First-principles data

Ca6Mg2CN in P4/mmm, 2 + 2 superlattice by HSE06 -> density of states within about 0.4 eV of the Fermi level 0.599 states/eV per atom
orthorhombic InLa2Ni4Pb in Pmm2, orthorhombic, superlattice with 1/1 periodicity by r2SCAN -> density of states within about 0.4 eV of the Fermi level 0.690 states/eV per atom
hexagonal OSc2Zr in P63/mmc, hexagonal by TM -> density of states within about 0.4 eV of the Fermi level 0.919 states/eV per atom
Ta2Zr2In2AlGa in P4mm, 3 + 3 superlattice by rMS-RPBEl (remark: doubtful: differences from other cells or methods may come from unequal k-meshes, smearings or other settings) -> density of states within about 0.4 eV of the Fermi level 0.448 states/eV per atom